Compound & System & Method & Remark & Result \\
\hline
amorphous SiO2 of ordinary density, built by bond switching & reaction Si-O + NH3 → Si-NH2 + H-O of one molecule with one Si-O bond, at one 1.63 Å bond picked for a low transition state, with the attacked Si bonded to 4 O, and the leaving O to 2 Si at an angle of 133° to the bond & r2SCAN+rVV10 & the glass is a bond-switching model & zero-point correction to E$_{TS}$, with the free gas and the empty glass as reference 0.06 eV; ΔE$_{ZPE}$ for the reaction (starting from the free gas and the empty glass) 0.08 eV \\
organosilicate glass (SiCOH) with one methyl group to three Si (modelled as Si30C10O55H30) & reaction Si-O + HCl → Si-Cl + H-O of one molecule with one Si-O bond, at one 1.63 Å bond picked for a low product, with the attacked Si bonded to 3 O and 1 C, and the leaving O to 2 Si at an angle of 151° to the bond & r2SCAN+rVV10 & the glass is a bond-switching model; rough, as the saddle's unstable mode wasn't resolved & zero-point correction to E$_{TS}$, with the free gas and the empty glass as reference 0.10 eV \\
SiBCN (amorphous, 8 at% H, model formula Si$_{28}$B$_{24}$N$_{54}$C$_{8}$H$_{10}$) & reaction B-C + H2 → B-H + H-C of one molecule with one B-C bond, for cleavage of one typical 1.57 Å bond between the attacked B center with 2 N and 1 C ligands and a leaving C shared by 2 B and 2 Si at 108, 113 and 114 degrees to that bond & r2SCAN+rVV10 & the glass is a bond-switching model; other bonds change too; this glass's gap and easiest reactions may be those of defects & zero-point correction to E$_{TS}$, with the free gas and the empty glass as reference 0.17 eV \\
Si$_{40}$C$_{44}$H$_{60}$ model of a-SiC:H at 42 at% H & reaction Si-Si + NH3 → Si-NH2 + H-Si of one molecule with one Si-Si bond, attack on one representative Si center with 1 H, 2 C and 1 Si neighbors, breaking its 2.21 Å bond to Si with 3 C and 1 Si neighbors at 88°, 100° and 115° to that bond & r2SCAN+rVV10 & the glass is a bond-switching model; other bonds change too; the attacked bond doesn't fully break & zero-point correction to E$_{TS}$, with the free gas and the empty glass as reference -0.03 eV; ΔE$_{ZPE}$ for the reaction (starting from the free gas and the empty glass) 0.05 eV \\
otherwise H-passivated 4H-SiC(000$\bar{1}$) & reaction SiH2(g) + CH3* → CH2(SiH3)* (insertion in a surface bond) at a surface C atom, C-H at a neighbouring site, 0.98 nm² periodic surface cell & r2SCAN+rVV10 & a structure isn't fully relaxed & difference in zero-point energy between the transition state and the separated reactants 0.01 eV; ZPE correction to the adsorption energy of the unreacted adsorbed state 0.07 eV; ZPE correction to the reaction energy, separated reactants → product 0.09 eV \\
InGaZnO$_{4}$ (amorphous) & reaction Ga-O + H2 → Ga-H + H-O of one molecule with one Ga-O bond, attack on Ga with 5 O ligands, at one bond of length 1.89 Å selected for a low TS, leaving O attached to 2 Ga and 1 Zn at 96° and 149° relative to the bond & r2SCAN+rVV10 & a learned potential made the glass; other bonds change too; reducing the cations instead may be far more favourable; the attacked bond doesn't fully break & zero-point correction to E$_{TS}$, with the free gas and the empty glass as reference 0.12 eV; ΔE$_{ZPE}$ for the reaction (starting from the free gas and the empty glass) 0.20 eV \\
carbon-doped oxide (SiCOH) with one CH3 per Si (amorphous Si$_{22}$C$_{22}$O$_{33}$H$_{66}$ model) & reaction Si-O + HF → Si-F + H-O of one molecule with one Si-O bond, one bond chosen for a low TS, 1.64 Å long, coordination 2 O + 2 C at the attacked Si and 2 Si at the leaving O, angle at that O 137° & r2SCAN+rVV10 & the glass is a bond-switching model; the highest of 2 saddles & zero-point correction to E$_{TS}$, with the free gas and the empty glass as reference 0.03 eV \\
amorphous GeO2 & reaction Ge-O + H2O → Ge-OH + H-O of one molecule with one Ge-O bond, at one 1.75 Å bond picked as typical, with the attacked Ge bonded to 4 O, and the leaving O to 2 Ge at an angle of 122° to the bond & r2SCAN+rVV10 & a learned potential made the glass; the attacked bond doesn't fully break & zero-point correction to E$_{TS}$, with the free gas and the empty glass as reference 0.00 eV; ΔE$_{ZPE}$ for the reaction (starting from the free gas and the empty glass) 0.11 eV \\
TiN(111), with a full layer of O in the places of the next N, and H on one O in three & reaction O-H* + MoO2Cl2 → O-MoO2Cl* + HCl (first ligand exchange), 0.93 nm² cell & r2SCAN+rVV10 & - & difference in zero-point energy between the transition state and the separated reactants -0.10 eV; zero-point energy correction to the reaction energy from the separated reactants to the separated products -0.13 eV \\
Si(100)-(2×1), with one Cl on each dimer atom & etch step (*Si)2(*SiCl)Si• + COF2(g) → (*Si)2(*SiCl)SiF + COF(g) (the dangling bond taking F from COF2), 1.18 nm² cell & r2SCAN+rVV10 & - & zero-point correction to the barrier measured from the separated reactants -0.07 eV; zero-point energy correction to the reaction energy from separated reactants to separated products -0.08 eV \\
hydrogenated amorphous silicon nitride (a-SiN:H, 20 at.% H, Si$_{44}$N$_{62}$H$_{26}$ supercell) & reaction Si-N + H2S → Si-SH + H-N of one molecule with one Si-N bond, a single 1.77 Å bond taken as typical, Si under attack has 1 Si–H and 3 Si–N bonds, leaving N bridges 3 Si with angles of 106° and 126° to the attacked bond & r2SCAN+rVV10 & the glass is a bond-switching model; other bonds change too; the highest of 2 saddles; rough, as the saddle's unstable mode wasn't resolved; a higher saddle may lie on the way & zero-point correction to E$_{TS}$, with the free gas and the empty glass as reference 0.10 eV \\
organosilica glass (SiCOH) with Si:CH3 = 3:2 (model composition Si$_{27}$C$_{18}$O$_{45}$H$_{54}$) & reaction Si-O + HF → Si-F + H-O of one molecule with one Si-O bond, one bond chosen for a low TS, 1.63 Å long, coordination 3 O + 1 C at the attacked Si and 2 Si at the leaving O, angle at that O 134° & r2SCAN+rVV10 & the glass is a bond-switching model; the highest of 2 saddles & zero-point correction to E$_{TS}$, with the free gas and the empty glass as reference 0.01 eV \\
hydrogenated amorphous Si network (H$_{12}$Si$_{108}$) in which 10% of the atoms are H & reaction Si-Si + HF → Si-F + H-Si of one molecule with one Si-Si bond, at one 2.43 Å bond picked for a low product, with the attacked Si bonded to 4 Si, and the leaving Si to 4 Si at angles of 62°, 91° and 119° to the bond & r2SCAN+rVV10 & a learned potential made the glass; other bonds change too; some cells of the glass have a lower form; the highest of 2 saddles & zero-point correction to E$_{TS}$, with the free gas and the empty glass as reference -0.10 eV \\
CaMgSi$_{2}$O$_{6}$ (amorphous) & reaction Mg-O + H2O → Mg-OH + H-O of one molecule with one Mg-O bond, at one 2.02 Å bond picked for a low transition state and for a low product, with the attacked Mg bonded to 5 O, and the leaving O to 1 Si, 1 Mg and 1 Ca at angles of 88° and 118° to the bond & r2SCAN+rVV10 & a learned potential made the glass; other bonds change too; the attacked bond doesn't fully break; includes a lasting rearrangement of the glass & zero-point correction to E$_{TS}$, with the free gas and the empty glass as reference 0.00 eV; ΔE$_{ZPE}$ for the reaction (starting from the free gas and the empty glass) 0.10 eV \\
AlN(0001), with NH2 on three in four of the top Al atoms and NH3 on the rest, carrying the product of N-H* + Ru(EtCp)2 → N-Ru(EtCp)* + EtCpH & reaction Ru(EtCp)* + H2 → RuH* + EtCpH, A = 1.00 nm² per cell & r2SCAN+rVV10 & the polar slab has an unscreened field; the precursor's own reaction is doubtful; the reference surface relaxed to a lower form & ZPE contribution to the energy of the transition state measured from the separated reactants 0.15 eV \\
borophosphosilicate glass (BPSG) with 3 B and 2 P atoms per 14 Si atoms (Si$_{28}$B$_{6}$P$_{4}$O$_{75}$ cell) & reaction P-O + H2O → P-OH + H-O of one molecule with one P-O bond, at one 1.58 Å bond chosen for a low-energy saddle point, where the P under attack has 4 O neighbours and the leaving O has 1 P and 1 Si, its other bond lying at 131° to this one & r2SCAN+rVV10 & the glass is a bond-switching model; other bonds change too; the highest of 3 saddles; the H passes by way of another atom; rough, as the saddle's unstable mode wasn't resolved; a higher saddle may lie on the way & zero-point correction to E$_{TS}$, with the free gas and the empty glass as reference 0.09 eV \\